First-principles data

[PBEsol] platinum nickel silicide (PtNi3Si4) (space group P21/m), (010)-oriented surface, 5.1 Å film: electron work function = 4.72 eV
[HSE06] CSc4Se3 (space group Cmmm), neutral vacant Sc site (13-fold site), 32-atom cell: DOS near E_F (about ±0.4 eV) = 0.245 states/eV per atom
[PBEsol] vanadium titanium oxide (V2Ti2O7) (space group P-1), (010)-oriented surface, 15.0 Å film: magnetization M = 0.36 μ_B/atom
[HSE03] NbAu2 (space group P6/mmm), Sn substituting for Nb, 1 in 9: DOS near E_F (about ±0.4 eV) = 0.398 states/eV per atom
[r2SCAN] copper iron antimonide (CuFeSb) (space group R3m), (11-20)-oriented surface, 4.1 Å film: DOS near E_F (about ±0.2 eV) = 0.375 states/eV per atom, spin polarization near the Fermi level = -7.25 %, max. atomic spin moment m_s = 3.250 Bohr magnetons
[r2SCAN] silver tin antimonide (AgSn4Sb5) (space group I4/mmm), neutral Sn-on-Ag antisite, 50-atom cell: DOS near E_F (about ±0.4 eV) = 0.435 states/eV per atom
[HSE06] CaMg6Gd (space group P-6m2): magnetization M = 1.03 μ_B/atom
[PBEsol] Hf4TiC2N3 (space group Immm), (001) surface, 7.9 Å film: specific surface energy = 4.16 J m-2
[PET-OMat-S (machine-learned potential)] Co4Pd5Ni4 (space group I4/m): Voigt–Reuss–Hill shear modulus = 69.93 GPa, Hill-averaged Young's modulus = 184.3 GPa, elastic constant C11 = 235.7 GPa, elastic constant C12 = 124.5 GPa, elastic constant C13 = 144.4 GPa, elastic constant C33 = 219.0 GPa
[PBEsol] TiNbMoCo intermetallic (space group Imm2): DOS near E_F (about ±0.2 eV) = 1.147 states/eV per atom, average v_F = 2.839 10⁵ m/s
[PBEsol] yttrium scandium indium selenide (Y2ScIn3Se6) (space group C2/m): incompressibility = 44 GPa
[HSE06] (100) BrOPu surface (space group P4/nmm), 8.1 Å film (remark: doubtful): electron affinity = 2.13 eV
[TASK] ordered SnS0.75Se1.25 (space group P3m1), P incorporated on the Se sublattice (site 2 of 5), 1 in 15: total magnetization of the cell = 1 Bohr magnetons, max. atomic spin moment m_s = 0.330 Bohr magnetons
[PBEsol] cesium vanadium chloride (CsVCl6) (space group F-43m): mean atomic volume = 31.7 Å³ per atom
[r2SCAN] copper chromium aluminum selenide (CuCr4AlSe8) (space group F-43m): max. atomic spin moment m_s = 3.159 Bohr magnetons
[r2SCAN+rVV10] zirconium zinc silicide (Zr2ZnSi) (space group C2), Mo incorporated on the Zr sublattice (next to 3 Si and 4 Zn), 1 in 14: DOS near E_F (about ±0.4 eV) = 0.564 states/eV per atom